Computed values

Q: What does rev-vdW-DF2 give for C$_2$H$_4$ on Ni-terminated δ-Ni$_2$Si(100), indexed with b < a < c (remark: this method missed its lab check on binding energies)?
A: The harmonic-oscillator adsorption free energy at 10 Pa, 200 °C is -0.18 eV, the harmonic-oscillator adsorption free energy at 10 Pa, 300 °C is 0.05 eV and the harmonic-oscillator adsorption free energy at 10 Pa, 400 °C is 0.28 eV.

Task: estimate the HSE06 on r2SCAN geometries result for an O atom (bonded to 1 In, 1 Ga and 1 Zn; 2.73 Å from the defect) at interstitial H (charge -1; as H on metal; nearest metals Zn at 1.6 Å, In at 2.0 Å, Zn at 2.5 Å, Zn at 2.5 Å and Ga at 3.0 Å) in InGaZnO$_4$ with an amorphous structure (remark: such values missed their lab check; a learned potential made the glass; usually not the lowest form at this charge; the sign means little, as η is near 1).
Answer: nuclear quadrupole coupling constant C_Q of ¹⁷O -4.75 MHz

Task: estimate the HSE06 hybrid DFT result for C on O's site in alpha-quartz SiO2 (P3221) (net spin 1 μB at charge +1 and 2 μB at charge 0, in a metastable form at charge +1) (remark: one charge is never the lowest (negative U); such values missed their lab check).
Answer: PL FWHM (0 K, electron capture, initial charge +1) 0.67 eV

Task: estimate the transition-state theory on rev-vdW-DF2//r2SCAN+rVV10 result for the reaction C4H12NSi* + H2 → C4H13NSi + H* at a full inhibitor layer of bis(dimethylamino)dimethylsilane (bound by SiMe2(NMe2)2 + H* → SiC4H12N* + C2H7N; 2.0 per nm²) on amorphous TiO$_2$ with 4.1 OH per 100 Å² of surface (1.46 nm² supercell, gas pressure 10 Pa) (remark: r2SCAN+rVV10 missed its lab check on layers' densities and losses; one patch of a glass that a learned potential made; the loss may only thin the layer; the saddle covers only part of the step; with estimated vibrations).
Answer: log₁₀ of the net reaction rate per surface site (s⁻¹) at 150 °C, side reactions ignored -22.5, log₁₀ of the net reaction rate per surface site (s⁻¹) at 250 °C, side reactions ignored -17.9, log₁₀ of the net reaction rate per surface site (s⁻¹) at 350 °C, side reactions ignored -14.7 and log₁₀ of the net reaction rate per surface site (s⁻¹) at 450 °C, side reactions ignored -12.4

Q: What does HSE06 on r2SCAN+rVV10 geometries give for the polar Pca2₁ phase of Hf$_{0.5}$Zr$_{0.5}$O$_2$ with 3.12 cat.% Gd and 3.12 cat.% Ta (σ = 0, Hf$_{15}$Zr$_{15}$GdTaO$_{64}$ SQS (one configuration), lowest path found for P reversal of 32 f.u., no constraint on the path) (remark: 4f levels left out)?
A: The computed E$_{gap}$ (at the transition state) is 5.57 eV.

Q: What does DFT (PBEsol) give for Sn-doped Pbcn HfO$_2$ (25 cat.% Sn) (cell and ions relaxed to zero stress, single Hf$_{24}$Sn$_8$O$_{64}$ SQS cell) (remark: not checked against measurements)?
A: The shortest axis of the pseudocubic unit cell is 4.883 angstrom, the middle pseudocubic lattice parameter is 5.203 angstrom and the longest pseudocubic axis is 5.715 angstrom.

Q: What does DFT (PBEsol) give for a (100) superlattice of rutile TiO2 and GeO2 (5 and 1 cation planes in turn, stress-free, space group P2/m) (remark: not checked against measurements)?
A: The lowest zone-center optical phonon frequency of the 36-atom cell without LO-TO splitting is 60 cm⁻¹ and the max. optical phonon freq. at Γ (36-atom cell, no NAC) is 798 cm⁻¹.

Task: estimate the r2SCAN meta-GGA result for an O atom (bonded to 1 Ga and 2 Zn; 2.59 Å from the defect) at interstitial H (charge -1; as H on metal; nearest metals Ga at 1.5 Å, Zn at 2.2 Å, Zn at 2.3 Å, Zn at 2.9 Å and Zn at 3.4 Å) in amorphous Ga-Zn oxide (Ga:Zn = 1:2) (remark: such values missed their lab check; a learned potential made the glass; usually not the lowest form at this charge).
Answer: nuclear quadrupole coupling constant C_Q of ¹⁷O 4.50 MHz and quadrupolar asymmetry parameter η$_Q$ 0.54

Task: estimate the r2SCAN meta-GGA result for Cl at an interstitial site (Cl$_{\mathrm{i}}$) in ferroelectric orthorhombic zirconium dioxide (remark: the guest may have taken a host atom's site).
Answer: Cl–Zr nearest-neighbour bond length for charge +1 2.39 angstrom, Cl–Zr nearest-neighbour bond length for charge -1 2.39 angstrom and Cl–Zr nearest-neighbour bond length for charge -2 2.40 angstrom

Q: What does r2SCAN+rVV10 give for NH$_3$ on GaN(10$\bar{1}$0) where each outermost Ga holds one NH$_2$ and each outermost N holds one H (molecularly adsorbed at 1.01 per nm²)?
A: The adsorbate charge state from Bader charge analysis (net charge, electron gain negative) is -0.01 e and the E$_{vac}$(after adsorption) − E$_{vac}$(before adsorption) is -0.19 eV.

Task: estimate the HSE06 on r2SCAN geometries result for an O atom (bonded to 2 In and 1 Ga at 1.87 to 2.12 Å) (the lower in coupling of 2 such) in amorphous In-Ga-O with In:Ga = 3:1 (undefected host, quenched structure no. 1) (remark: such values missed their lab check; a learned potential made the glass).
Answer: nuclear quadrupole coupling constant C_Q of ¹⁷O 4.06 MHz

Task: estimate the r2SCAN+rVV10 result for initially bare Ag(111), after adsorbing 1.2 I per nm² (0.86 nm² cell).
Answer: number of back bonds broken in the simulation cell 0.0

Task: estimate the HSE06-D3(BJ)//r2SCAN+rVV10 with a ωB97M-V cluster correction result for the etch step (*Si)SiH2Cl + H(g) → *Si• + SiH3Cl(g) (H• breaking the last Si-Si back bond) on Si(111) with every top Si atom bearing a single H (1.15 nm^2 surface supercell) (remark: r2SCAN+rVV10 missed its lab check on barriers; no saddle was found; semilocal DFT tends to lower or remove radicals' barriers).
Answer: largest cumulative energy rise from any state to a later one on the reaction and desorption pathway 0.33 eV

Task: estimate the r2SCAN meta-GGA result for a Si dangling bond (backed by two O and one Si) with added SH near the interface of SiO2 on Si(110) (z = 1.4 Å into amorphous SiO$_2$, with z = 0 at interface 1) (remark: one site in one model; shallow levels aren't counted; a lower structure may be missing).
Answer: single stable charge state over the full range of E$_F$ in the Si gap 0.00 e

Q: What does r2SCAN meta-GGA give for oxygen vacancy near the a-SiO$_2$/a-InGaZnO$_4$ interface (3.3 Å into the amorphous InGaZnO4 from interface 1, total charge +2, reaction: H in the O vacancy + H on a nearby anion → the vacancy + H2) (remark: one path at one site in one model; only H's modes are counted; not checked against measurements)?
A: The ΔZPE of the forward barrier for H is -0.099 eV, the zero-point energy of the transition state minus that of the reactant state, with deuterium is -0.070 eV, the ZPE correction to the reverse activation energy (H) is -0.056 eV, the ZPE(transition state) − ZPE(final state) for deuterium is -0.039 eV, the ΔZPE of reaction for H is -0.044 eV and the zero-point vibrational energy (ZPVE) correction to the energy of reaction, deuterium case is -0.031 eV.

Task: estimate the r2SCAN meta-GGA result for Bi interstitial in a-SiO$_2$ (charge q = 0, average of all cells) (remark: not checked against measurements; a learned potential made the glass; charge or spin leaves the guest in some cells).
Answer: migration energy barrier to a distance of 10 Å, referenced to the lowest site 2.18 eV